Simulation summary

* NbRh2Cu [P4/mmm]: HSE06 DOS near EF (about ±0.2 eV) 0.171 states/eV per atom, ⟨vF⟩ 6.196 10⁵ m/s, polycrystalline shear modulus in the Voigt-Reuss-Hill approximation 109.5 GPa, VRH Young's modulus 285.3 GPa, elastic stiffness constant C11 350.4 GPa, elastic stiffness constant C12 156.6 GPa
* TiIrRhAl6 [P4mm]: LDA DOS near EF (about ±0.2 eV) 0.564 states/eV per atom
* MoCo [P4/mmm], -2% biaxial strain parallel to (001): r2SCAN DOS near EF (about ±0.2 eV) 0.552 states/eV per atom, ⟨vF⟩ 6.248 10⁵ m/s, E_strain 16.51 meV/atom, mean in-plane stress σ∥ (positive = tensile) -10.87 GPa
* PdAlTe4 [C2/m], -1.6% biaxial strain parallel to (001): HSE06 DOS near EF (about ±0.2 eV) 0.317 states/eV per atom